When a Ga atom (bonded to 4 O at 1.79 to 1.89 Å) (the higher in coupling of 2 such) in a-InGaZnO4 obtained at a quenching rate of 270 K ps⁻¹ (no defects, quench #2) is calculated with LAK on r2SCAN geometries (remark: such values missed their lab check; a learned potential made the glass; the sign means little, as η is near 1), the gallium-71 quadrupolar coupling C_Q is 23.5 MHz.
When a Ga atom (bonded to 5 O at 1.83 to 2.11 Å) in amorphous Ga2O3 (a-Ga2O3) (no defects, quench #2) is calculated with HSE06 on r2SCAN geometries (remark: such values missed their lab check; a learned potential made the glass), the gallium-71 quadrupolar coupling C_Q is 13.8 MHz.